Simulation summary

Ga2Al4O9 (#165), temperature: 300, grain: 1; Boltzmann equation in r2SCAN; orientation-averaged phonon thermal conductivity at 300 K from r²SCAN Boltzmann transport calculations 15.55 W/(m·K); κ_lat along the lowest-conductivity axis (T = 300 K, BTE, r²SCAN) 14.53 W/(m·K); max-to-min anisotropy ratio of the phonon thermal conductivity at 300 K from r²SCAN BTE calculations 1.21; mean ratio of phonon line width to phonon frequency at 300 K (DFT-BTE, r2SCAN) 1.11 %; fraction of the phonon thermal conductivity carried by interband tunneling at 300 K (r2SCAN BTE) 5.18 %; average lattice thermal conductivity at 300 K for a grain size of 1 nm (BTE, r2SCAN) 1.63 W/(m·K)
Sc2OsZn (#123); DFT-r2SCAN; vF (rms) 5.44 10⁵ m/s; plasma frequency for light polarized along a 4.42 eV; intraband plasma frequency for b-axis polarisation 4.42 eV; plasma frequency along the c axis 5.32 eV